Task: estimate the DFT-r2SCAN result for vacancy-mediated Li diffusion in cubic AlIr [Pm-3m] (Al-site substitutional–vacancy pair, vacancy also on the Al site).
Answer: QTAIM charge of Li in the ground-state configuration 0.85 e, local magnetic moment on Li in the most stable configuration 0 μ_B, defect relaxation volume in the ground state -10.5 Å^3, shortest Li-Ir distance in the lowest-energy state 2.60 Å and shortest Li-Al distance in the lowest-energy state 2.92 Å